Computed values

## α-cristobalite SiO2(101) at a coverage of 4.9 NH2 nm⁻², band of the Si-N stretch of NH2 bonded to Si (mixed with the motion of the slab's own bonds; 3 modes per cell) at the reacting site before the step N-H* + Hf(NEtMe)4 → N-Hf(NEtMe)3* + HNEtMe, in-plane cell area of 1.6 nm²
PBEsol results
remark: one of several forms of this termination
avg. bond length (stretching bonds): 1.718 angstrom

## (2×1) Si(001) with H termination everywhere else, band of the Si-Cl stretch of Cl bonded to Si (2 modes per cell) at the reacting site after the step SiH2Cl2(g) → SiH2Cl* + Cl* (at the two atoms of one dimer (bare Si and bare Sn)), in-plane cell area of 2.4 nm²
PBEsol results
remark: the product may have lower forms
avg. bond length (stretching bonds): 2.076 angstrom